First-principles data

DFT (LDA) run on polar o-Hf0.5Zr0.5O2 co-doped on the cation sublattice with Sc (9.38%) and V (9.38%), stress-free, one Hf13Zr13Sc3V3O64 SQS, monodomain, 1 = long axis, 3 = polarization direction with fluorite as the nonpolar reference (remark: not checked against measurements) finished: piezoelectric constant e31 = -1.57 C/m², piezoelectric constant e32 = -1.43 C/m², piezoelectric constant e15 = -0.70 C/m², piezoelectric constant e24 = 0.70 C/m²